DFT results

- ordered Mg0.25Cd0.75Te (Pm), neutral Cd vacancy (site 3 of 3), 32-atom cell: GGA-PBEsol (remark: doubtful: the moment doesn't fit the electron count, so bands are partly filled on this k-mesh) net μ_spin per cell 0.571 μB, largest atomic spin magnetic moment 0.091 μB
- tetragonal zircon BiVO4 (I41/amd), Bi-site Co, 12.5% Co: r²SCAN net μ_spin per cell 4 μB, largest atomic spin magnetic moment 3.008 μB
- K2NaRhH6 (P-3m1), K-site Ba, 1 in 12: mBEEF (remark: doubtful) net μ_spin per cell 0.327 μB, largest atomic spin magnetic moment 0.033 μB
- CuHg2InS4 (Pmn21), Cu-site Ni, 1 in 4: r²SCAN+rVV10 net μ_spin per cell 1.074 μB, largest atomic spin magnetic moment 0.933 μB
- GaS (R-3m), S-site Al, 1 in 26: LDA net μ_spin per cell 1 μB, largest atomic spin magnetic moment 0.253 μB
- TaPO5 (P4/nmm), neutral P vacancy, 28-atom cell: r²SCAN net μ_spin per cell 5 μB
- clinopyroxene CoGeO3, neutral O vacancy (site 2 of 3), 40-atom cell: GGA-PBEsol net μ_spin per cell 24 μB, largest atomic spin magnetic moment 2.575 μB
- Mg2CdZn2Se5 (I-4m2), neutral Mg vacancy, 30-atom cell: r²SCAN net μ_spin per cell 1.981 μB, largest atomic spin magnetic moment 0.274 μB
- high-temperature hexagonal BaAl2O4, O-site H (5-fold site), 1 in 24: GGA-PBEsol net μ_spin per cell 0.926 μB, largest atomic spin magnetic moment 0.024 μB
- Te4O9 (R-3), I substituting for Te (6-fold site), 1 in 8: rev-vdW-DF2 (remark: doubtful) net μ_spin per cell 0.480 μB, largest atomic spin magnetic moment 0.055 μB
- Ga3Al2B3P8 (P222), Ga-site Ge (site 2 of 2), 1 in 6: HSE (remark: doubtful) net μ_spin per cell 0.000 μB, largest atomic spin magnetic moment 0.000 μB
- BaZrAs2O8 (P-3), As-site Ti, 1 in 6: r²SCAN+D3(BJ) net μ_spin per cell 1 μB, largest atomic spin magnetic moment 0.486 μB
- fergusonite YNbO4 (C2/c), Nb-site Al, 1 in 4: GGA-PBEsol net μ_spin per cell 2 μB, largest atomic spin magnetic moment 0.439 μB
- zircon-type ScVO4 (I41/amd), vanadium-site Pd, 1 in 8: vdW-DF net μ_spin per cell 1 μB, largest atomic spin magnetic moment 0.355 μB
- ordered Ga0.75Al0.25P (P-1), neutral Ga vacancy (site 3 of 3), 32-atom cell: BEEF-vdW (remark: doubtful: the moment doesn't fit the electron count, so bands are partly filled on this k-mesh) net μ_spin per cell 0.557 μB, largest atomic spin magnetic moment 0.082 μB
- Mg3V2O8 (Cmce), vanadium-site Ge, 1 in 4: optB86b-vdW+U net μ_spin per cell 1 μB, largest atomic spin magnetic moment 0.264 μB
- GeSe2 (Fdd2), Ge-site Re (site 1 of 2), 1 in 12: GGA-PBEsol net μ_spin per cell 1 μB, largest atomic spin magnetic moment 0.481 μB
- RbAlS2 (C2), Zn substituting for Al (site 1 of 2), 25% Zn: GGA-PBEsol net μ_spin per cell 1 μB, largest atomic spin magnetic moment 0.115 μB
- Cs3TeO3F3 (R3), O-site Cl, 1 in 9: r²SCAN net μ_spin per cell 1 μB, largest atomic spin magnetic moment 0.162 μB
- LaScB2O6 (R-3), Hf substituting for Sc, 1 in 4: r²SCAN net μ_spin per cell 1 μB, largest atomic spin magnetic moment 0.112 μB
- AgTlSnF6 (P312), neutral Li interstitial, 27-atom cell: SCAN net μ_spin per cell 1 μB, largest atomic spin magnetic moment 0.190 μB
- TiMnO4 (P21/c), neutral O vacancy (next to 2 Mn and 1 Ti), 36-atom cell: vdW-DF-C09 net μ_spin per cell 0.000 μB, largest atomic spin magnetic moment 3.245 μB
- ordered Ga0.25Al0.75As (P3m1), neutral As vacancy (site 4 of 8), 64-atom cell: r²SCAN (remark: doubtful) net μ_spin per cell 1 μB
- X1-Lu2SiO5, Lu-site Ce (site 2 of 2), 1 in 8: r²SCAN net μ_spin per cell 1 μB, largest atomic spin magnetic moment 0.923 μB
- K2LiGaF6 (Fm-3m), Ga-site Ge, 1 in 4: r²SCAN net μ_spin per cell 1 μB, largest atomic spin magnetic moment 0.315 μB
- ordered Ga0.4Al0.6N (R3m), Al-site Zn (site 1 of 3), 1 in 21: HSE (remark: doubtful) net μ_spin per cell 0.000 μB, largest atomic spin magnetic moment 0.041 μB
- FeSi-type CoSi, Co-site vanadium, 1 in 16: GGA-PBEsol net μ_spin per cell 1.949 μB, largest atomic spin magnetic moment 0.706 μB
- UAsSb (P4/nmm), neutral Sb vacancy, 24-atom cell: SOGGA11 (remark: doubtful) net μ_spin per cell 0.000 μB
- Al3GaSb3As (R3m), neutral Al-on-As antisite, 32-atom cell: HSE (remark: doubtful) net μ_spin per cell 2 μB
- KRhTe2 (P-3m1), Rh-site Ru, 1 in 9: r²SCAN+rVV10 net μ_spin per cell 0.981 μB, largest atomic spin magnetic moment 0.461 μB
- CsCu3O2 (P-3m1), Pt substituting for Cu, 5.56% Pt: r²SCAN+rVV10 (remark: doubtful: the moment doesn't fit the electron count, so bands are partly filled on this k-mesh) net μ_spin per cell 0.838 μB, largest atomic spin magnetic moment 0.219 μB
- ZnGeO3 (Pnma), B substituting for Ge, 12.5% B: OFR2 net μ_spin per cell 1 μB, largest atomic spin magnetic moment 0.440 μB